HSE06-D3(BJ)//r2SCAN+rVV10 predicts that tricarbonyl(trimethylenemethane)ruthenium adsorbed on a full inhibitor layer of benzoic acid (bound by PhCOOH + OH* → C7H5O2* + H2O; 3.4 per nm²) on amorphous SiO2 with 4.1 OH per nm² (1.45 nm² cell) (remark: not checked against measurements; one patch of a glass that a learned potential made; the slab has a lower form) has a molecular adsorption energy (negative if bound) of -0.56 eV.

r2SCAN+rVV10 gives the reaction [C4H7O2]* + Hf(NMe2)4 → NMe2* + [C4H7O2]Hf(NMe2)3* (Hf(NMe2)4 = tetrakis(dimethylamido)hafnium) at a full inhibitor layer of butanoic acid (bound by nPrCOOH → C4H7O2* + ½ H2; 6.1 per nm²), less one molecule per cell, on clean (111) surface of copper (slab cell with a surface area of 1.48 nm²) a Bader charge of the reacting Cu atom at the transition state of 0.31 e, a Bader charge of the reacting O atom at the transition state of -1.31 e, a Bader charge of the reacting Hf atom at the transition state of 2.46 e and a Bader charge of the reacting N atom at the transition state of -1.11 e.

transition-state theory on optB88-vdW//r2SCAN+rVV10 predicts that the reaction Hf(NMe2)4 → C8H23HfN4* + H* (by C-H scission; Hf(NMe2)4 = tetrakis(dimethylamido)hafnium) on clean (10-10) surface of ruthenium (0.92 nm² supercell, gas pressure 10 Pa) (remark: r2SCAN+rVV10 missed its lab check on sticking probabilities; crowded by its periodic images; its electronic state is in doubt; r2SCAN+rVV10's magnetism here may be an artefact) has a log10(net TOF / s⁻¹) at 150 °C, without competing reactions of 4.1, a log10(net TOF / s⁻¹) at 250 °C, without competing reactions of 4.1, a log10(net TOF / s⁻¹) at 350 °C, without competing reactions of 4.0 and a log10(net TOF / s⁻¹) at 450 °C, without competing reactions of 4.0.

transition-state theory on rev-vdW-DF2//r2SCAN+rVV10 predicts that bis(tert-butylimido)bis(dimethylamido)molybdenum adsorbed on bare Co(0001) (1.47 nm² cell) (remark: this method missed its lab check on desorption) has an activation energy for molecular desorption from the Arrhenius equation at 250 °C of 2.15 eV, a log10 of the molecular desorption rate constant in s⁻¹ at 150 °C of -2.5, a log10 of the molecular desorption rate constant in s⁻¹ at 250 °C of 2.5, a log10 of the molecular desorption rate constant in s⁻¹ at 350 °C of 5.8 and a log10 of the molecular desorption rate constant in s⁻¹ at 450 °C of 8.1.

r2SCAN+rVV10 gives the reaction [C4H9S]* + HfCl4 → Cl* + [C4H9S]HfCl3 at a full inhibitor layer of butanethiol (bound by BuSH + NH2* → C4H9S* + NH3; 3.4 per nm²) on Si(100)-(2×1), with one NH2 and one H on each dimer, and every NH2 on the same side of the row (1.18 nm² cell) (remark: not checked against measurements) a reaction energy with the products still adsorbed, referenced to the separated reactants of -0.09 eV.

transition-state theory on optB88-vdW//r2SCAN+rVV10 gives the reaction [C6H6N]* + Hf(NMe2)4 → NMe2* + [C6H6N]Hf(NMe2)3 (Hf(NMe2)4 = tetrakis(dimethylamido)hafnium) at a full inhibitor layer of aniline (bound by aniline + OH* → C6H6N* + H2O; 4.9 per nm²), less one molecule per cell, on hydroxylated wurtzite ZnO(0001) (5.6 bridging OH/nm²) (1.44 nm² supercell, gas pressure 10 Pa) (remark: not checked against measurements; a higher saddle may lie on the way; a surface atom is drawn up, over an unknown barrier; no saddle was found; the polar slab has an unscreened field; the products lie above the transition state; with estimated vibrations) a log10 of the reaction probability per surface collision at 250 °C of -29.5.

transition-state theory on HSE06-D3(BJ)//r2SCAN+rVV10 gives the reaction O-H* + HfCp(NMe2)3 → O-Hf(NMe2)3* + CpH (HfCp(NMe2)3 = (cyclopentadienyl)tris(dimethylamido)hafnium) on OH-terminated 4H-SiC(0001) (one OH per surface Si atom) (0.98 nm² supercell, gas pressure 10 Pa) (remark: r2SCAN+rVV10 missed its lab check on sticking probabilities; on the hexagonally stacked one of this polytype's two terraces; the saddle may be that of another motion; with estimated vibrations) a log10[k(250 °C)/s⁻¹] for the adsorbed precursor state reacting of -8.5.

transition-state theory on HSE06-D3(BJ)//r2SCAN+rVV10 predicts that the reaction MoO2Cl2 → MoO2Cl* + Cl* on amorphous HfO<sub>2</sub> slab terminated by 6.7 F per nm² (1.19 nm² supercell, gas pressure 10 Pa) (remark: r2SCAN+rVV10 missed its lab check on sticking probabilities; includes a rearrangement of the surface; one patch of a glass that a learned potential made; the slab has a lower form; with estimated vibrations) has a log10[k(250 °C)/s⁻¹] for the adsorbed precursor state reacting of -2.7.

transition-state theory on r2SCAN+rVV10 predicts that MoO2Cl2 adsorbed on hydroxylated h-La<sub>2</sub>O<sub>3</sub>(0001) with 10.0 OH nm⁻² (slab cell with a surface area of 1.20 nm²) (remark: not checked against measurements; includes a surface proton's move; the slab has a lower form; the surface has many forms, and lower ones may exist) has an activation energy for molecular desorption from the Arrhenius equation at 250 °C of 3.06 eV, a log10 of the prefactor of molecular desorption in s⁻¹ at 250 °C of 18.9, a log10 of the molecular desorption rate constant in s⁻¹ at 150 °C of -17.6, a log10 of the molecular desorption rate constant in s⁻¹ at 250 °C of -10.6, a log10 of the molecular desorption rate constant in s⁻¹ at 350 °C of -5.9 and a log10 of the molecular desorption rate constant in s⁻¹ at 450 °C of -2.5.

transition-state theory on optB88-vdW//r2SCAN+rVV10 predicts that the reaction Hf(MeCp)2Me2 → Hf(MeCp)Me2* + MeCp* (Hf(MeCp)2Me2 = dimethylbis(methylcyclopentadienyl)hafnium) at a full inhibitor layer of butanethiol (bound by BuSH → C4H9S* + ½ H2; 6.1 per nm²), less one molecule per cell, on clean (110) surface of tungsten (1.48 nm² supercell, gas pressure 10 Pa) (remark: not checked against measurements; from a constrained structure, not a true saddle; the final products' energy is unknown; the inhibitors move aside, over an unknown barrier; the reference layer relaxed to a lower form; with estimated vibrations) has a log10(net TOF / s⁻¹) at 150 °C, without competing reactions of -71.3, a log10(net TOF / s⁻¹) at 250 °C, without competing reactions of -58.3 and a log10(net TOF / s⁻¹) at 350 °C, without competing reactions of -49.4.

transition-state theory on rev-vdW-DF2//r2SCAN+rVV10 gives the reaction Ru(EtCp)2 → C14H17Ru* + H* (by C-H scission, and then H2O leaves to the gas; Ru(EtCp)2 = bis(ethylcyclopentadienyl)ruthenium) at a full inhibitor layer of pyridine (bound by pyridine → pyridine*; 1.9 per nm²) on disordered RuO<sub>2</sub> adlayer on Ru(0001) with surface OH coverage of 3.8 per nm² (model of native RuOx on Ru) (1.57 nm² supercell, gas pressure 10 Pa) (remark: not checked against measurements; its electronic state is in doubt; one patch of a glass that a learned potential made; the reference layer relaxed to a lower form; with estimated vibrations) an activation energy of the reaction from the adsorbed state, from the local Arrhenius slope at 250 °C of 1.09 eV, a log10[k(250 °C)/s⁻¹] for the adsorbed precursor state reacting of 3.1, a log10 of the rate constant of the reverse reaction in s⁻¹ at 250 °C of 9.9, an Arrhenius desorption energy E<sub>des</sub> of the gaseous product, T = 250 °C of 0.53 eV, a log10 k in s⁻¹ for the product desorption step at 250 °C of 8.3 and a log10 of the reaction probability per surface collision at 250 °C of -8.8.

optB88-vdW//r2SCAN+rVV10 gives the reaction O-[C6H11]* + Hf(NMe2)4 → O-Hf(NMe2)3* + [C6H11]NMe2 (Hf(NMe2)4 = tetrakis(dimethylamido)hafnium) at a full inhibitor layer of 3-hexyne (bound by hexyne + H* → C6H11*; 2.7 per nm²), less one molecule per cell, on amorphous MoO3 with 4.1 OH per nm² (a model of molybdenum's native oxide) (1.46 nm² cell) (remark: not checked against measurements; from a constrained structure, not a true saddle; its electronic state is in doubt; one patch of a glass that a learned potential made) a saddle-point energy relative to the isolated reactants of 0.01 eV and a surface reaction barrier starting from the adsorbed state of 1.43 eV.

optB88-vdW//r2SCAN+rVV10 gives the reaction 2 C2H5S* → C4H10S* + S* at a full inhibitor layer of ethanethiol (bound by EtSH → C2H5S* + ½ H2; 5.0 per nm²) on clean (100) surface of TiN (slab cell with a surface area of 1.78 nm²) (remark: r2SCAN+rVV10 missed its lab check on layers' densities and losses; other bonds change too; the products may lie far above their lowest places) a ΔE<sub>rxn</sub> to the adsorbed products of 0.15 eV.

r2SCAN+rVV10 predicts that the reaction Ru(C5H5)Et(CO)* + H2 → RuH(C5H5)(CO)* + C2H6 on AlN(0001), with NH2 on three in four of the top Al atoms and NH3 on the rest, carrying the product of RuCpEt(CO)2 → Ru(C5H5)Et(CO)* + CO (slab cell with a surface area of 1.00 nm²) (remark: the polar slab has an unscreened field; the precursor's own reaction is doubtful) has a Ru–H bond length of the newly formed bond in the product of 1.60 Å.

transition-state theory on r2SCAN+rVV10 predicts that HfCl4 adsorbed on a full inhibitor layer of (3-aminopropyl)triethoxysilane (bound by APTES → SiC9H22NO3* + H*; 1.7 per nm²) on amorphous Si<sub>3</sub>N<sub>4</sub> film surface with NH<sub>2</sub> and NH site densities of 4.3 and 4.3 nm⁻², respectively (1.16 nm² supercell, gas pressure 10 Pa) (remark: not checked against measurements; one patch of a glass that a learned potential made; the reference layer relaxed to a lower form; the slab has a lower form; with estimated vibrations) has a log10 of the equilibrium site occupancy (fraction of sites) by the intact molecule at 250 °C, neglecting reactions of 0.0.

rev-vdW-DF2//r2SCAN+rVV10 predicts that the reaction Ge-H* + MoOCl4 → Ge-MoOCl3* + HCl on H/Si<sub>0.5</sub>Ge<sub>0.5</sub>(100)-(2×1) (two H per dimer, one on each atom) (slab cell with a surface area of 1.22 nm²) (remark: r2SCAN+rVV10 missed its lab check on barriers; an electron probably moves on adsorption; one random arrangement of the alloy) has a surface reaction barrier starting from the adsorbed state of 0.87 eV.